CF2 adsorbed on bare Si(111), with adatoms and rest atoms (2×2) (coverage 0.65 per nm², reacted: split into CF (on Si) and F (on Si), 1 C-F bond opened) was studied in r2SCAN+rVV10 (remark: this method missed its lab check; other products may be lower), where its E_ads for reactive adsorption from the gas phase (negative if exothermic) equals -3.92 eV.
Pd in solid solution in NbSi2 (niobium disilicide) in P6222 (chemical potentials bounded by the elemental phases or spontaneous vacancy formation, competing compounds not considered) was studied in PBEsol on r2SCAN geometries (remark: the same calculation in r2SCAN missed its lab check), where its Nb-rich equilibrium activation enthalpy of diffusion via V_Si, with its most stable site as the zero of energy equals 2.43 eV and its Q (V_Si mechanism, equilibrium, Si-rich, from the most stable site) equals 4.79 eV.